First-principles data

At the RPBE ΔSCF on r2SCAN+rVV10 geometries level, a surface Pd atom (bonded to 9 Pd, and to C and W of the adsorbate; level with the adsorbate-free surface's top heavy atom) beside reacted W(CO)6 (split into C5O5W (on Pd) and CO (on Pd)) on pristine Pd(111) (coverage 0.95 × 10¹⁴ cm⁻²) (remark: its lab check passed, but had no case like this; other products may be lower) shows an EB(Pd 3d5/2) (EF = 0, calibrated to one experimental line) of 335.76 eV and a Pd 3d5/2 core-level shift with respect to the substrate line of 0.68 eV.